When In2SbAs (space group P-4m2) is calculated with RPBE, the alloy formation enthalpy from the F-43m parent compounds InSb and InAs is 19.86 meV/atom.